Computed values

At the PET-OMat-S+D3(BJ) (machine-learned potential) level, a sheet of Nb₂W₂O₁₁ (space group #166) (1 layer) shows a cleavage energy Ecl of 0.41 J m⁻².

According to CHGNet 0.3.0+D3(BJ) (machine-learned potential), a sheet of SnO₂ (space group #164) (1 layer) has a cleavage energy Ecl of 0.37 J m⁻².

According to rVV10, a sheet of LiCN4H2O (space group P-1) (1 layer) has a cleavage energy Ecl of 0.74 J m⁻².

According to rVV10, a sheet of Zr₂TiMoSe₈ (space group #12) (2 layers) has a cleavage energy Ecl of 0.48 J m⁻².

At the r²SCAN+D3(BJ) level, a sheet of VSe₂ (space group #194) (4 layers) shows a cleavage energy Ecl of 0.46 J m⁻².

According to HSE06+D3, a sheet of Zr2S3Se (space group Pmn21) (4 layers) has a cleavage energy Ecl of 0.24 J m⁻².

According to PET-OMAD-S+D3(BJ) (machine-learned potential), a sheet of γ′-GaSe (space group #166) (1 layer) has a cleavage energy Ecl of 0.48 J m⁻².

According to r²SCAN+D3(BJ), a sheet of BiSeBr (space group #186) (2 layers) has a cleavage energy Ecl of 0.25 J m⁻².